{"formula": "PtHg2GaPb2", "sg": "R-3m", "case": "neutral Pb vacancy, 24-atom cell, from the pure elements", "xc": "PET-OMat-S (machine-learned potential)", "defect formation energy [eV]": 0.83}
{"formula": "Cd3HgS3Se", "sg": "P3m1", "case": "neutral Se interstitial, 32-atom cell, from the pure elements", "xc": "PET-OMat-S (machine-learned potential)", "defect formation energy [eV]": 1.40}
{"formula": "NbP", "sg": "I41md", "case": "neutral P-on-Nb antisite, 36-atom cell, Nb-rich", "xc": "rSCAN", "remark": "doubtful: it includes the strain energy of another functional's geometry", "defect formation energy [eV]": 6.70}
{"formula": "Na2TaNbO6", "sg": "R3, #146", "case": "Ta_i⁰, 40-atom cell, from the pure elements", "xc": "DFT (r2SCAN)", "defect formation energy [eV]": 3.12}
{"formula": "tetragonal SrTiO3", "sg": "I4/mcm, #140", "case": "V_O⁰ (6-fold site), 40-atom cell, from the pure elements", "xc": "DFT (PBEsol)", "defect formation energy [eV]": 5.29}
{"formula": "CSi3", "sg": "P3m1, #156", "case": "C_Si⁰ (next to 1 C), 36-atom cell, C-rich", "xc": "DFT (PBEsol)", "defect formation energy [eV]": 0.22}
{"formula": "Sn2GeSi5", "sg": "Cm, #8", "case": "Si_i⁰, 32-atom cell, from the pure elements", "xc": "AM05", "remark": "doubtful: it includes the strain energy of another functional's geometry", "defect formation energy [eV]": 2.35}
{"formula": "AlCu", "sg": "R-3m", "case": "neutral Al-on-Cu antisite, 32-atom cell, Cu-rich", "xc": "DFT (PBE)", "defect formation energy [eV]": 0.50}
{"formula": "SiSn", "sg": "F-43m", "case": "neutral Sn vacancy, 32-atom cell, Sn-rich", "xc": "DFT (PBE)", "remark": "doubtful: it includes the strain energy of another functional's geometry", "defect formation energy [eV]": 2.80}
{"formula": "Cu2GaAlO4", "sg": "P-3m1, #164", "case": "V_Cu⁰, 32-atom cell, from the pure elements", "xc": "AM05", "remark": "doubtful: it includes the strain energy of another functional's geometry", "defect formation energy [eV]": 1.23}
{"formula": "LaGaSc2O6", "sg": "R3, #146", "case": "V_Sc⁰ (site 2 of 2), 40-atom cell, from the pure elements", "xc": "MACE-MPA-0 (machine-learned potential)", "defect formation energy [eV]": 11.29}
{"formula": "Sn6Ge5Si", "sg": "P1, #1", "case": "H_i⁰, 24-atom cell, from the pure elements", "xc": "r2SCAN+rVV10", "remark": "doubtful: it includes the strain energy of another functional's geometry", "defect formation energy [eV]": 1.22}
{"formula": "Zr6CN5", "sg": "P2/m, #10", "case": "V_Zr⁰ (site 1 of 4), 24-atom cell, from the pure elements", "xc": "DFT (PBEsol)", "defect formation energy [eV]": 3.76}
{"formula": "Mg4PbP2As2", "sg": "P4/mmm, #123", "case": "V_P⁰, 36-atom cell, from the pure elements", "xc": "SevenNet-l3i5 (machine-learned potential)", "remark": "doubtful: the cells may differ in a second way, such as a distortion that only some of them made, so their differences needn't come from the stated change", "defect formation energy [eV]": -0.83}
{"formula": "NaBiAsBr", "sg": "R3m, #160", "case": "V_As⁰, 28-atom cell, from the pure elements", "xc": "PBE+D3(BJ)", "defect formation energy [eV]": 1.81}
{"formula": "wurtzite AlN", "case": "V_N⁰, 36-atom cell, Al-rich", "xc": "MACE-MPA-0 (machine-learned potential)", "defect formation energy [eV]": 2.46}
{"formula": "GaAl4P5", "sg": "Cm, #8", "case": "Ga_Al⁰ (site 3 of 4), 30-atom cell, from the pure elements", "xc": "SevenNet-l3i5+D3(BJ) (machine-learned potential)", "defect formation energy [eV]": 0.36}
{"formula": "BeCd4Zn3Te8", "sg": "Pm, #6", "case": "V_Cd⁰ (site 4 of 4), 32-atom cell, from the pure elements", "xc": "DFT (LDA)", "remark": "doubtful", "defect formation energy [eV]": 1.89}
{"formula": "Hf2TaC3", "sg": "P-3m1, #164", "case": "V_C⁰ (next to 6 Hf), 24-atom cell, from the pure elements", "xc": "AM05", "remark": "doubtful: it includes the strain energy of another functional's geometry", "defect formation energy [eV]": 1.28}
{"formula": "SiGe", "sg": "C2/c, #15", "case": "Ge_Si⁰, 64-atom cell, Si-rich", "xc": "PET-OMat-S (machine-learned potential)", "defect formation energy [eV]": -0.01}
{"formula": "Pb2MoWO8", "sg": "I-4, #82", "case": "V_Pb⁰ (site 2 of 2), 24-atom cell, from the pure elements", "xc": "PET-OMAD-S (machine-learned potential)", "defect formation energy [eV]": 5.10}
{"formula": "SnPtTe4", "sg": "P2/m, #10", "case": "V_Te⁰ (next to 2 Pt and 1 Sn), 24-atom cell, from the pure elements", "xc": "optB88-vdW", "defect formation energy [eV]": 1.30}
{"formula": "Ge3Si11", "sg": "R3m, #160", "case": "V_Si⁰ (site 9 of 11), 42-atom cell, Si-rich", "xc": "DFT (LDA)", "defect formation energy [eV]": 2.78}
{"formula": "TaMoS2Se2", "sg": "P-6m2, #187", "case": "V_Ta⁰, under -3% of biaxial strain in the (0001) plane (on the ordered crystal's own axes), 24-atom cell, from the pure elements", "xc": "DFT (LDA)", "remark": "doubtful: it includes the strain energy of another functional's geometry", "defect formation energy [eV]": 2.88}